Within r2SCAN+rVV10, α-In$_2$Se$_3$-type monolayer Al$_2$SSe$_2$ (Se-Al-S-Al-Se, bottom to top) (in a form that is polar, but stacked as AbBaC, on the polar form's lattice) (remark: not checked against measurements) is found to have an energy difference ΔE with respect to the polar phase of 7.77 meV per 5-atom cell.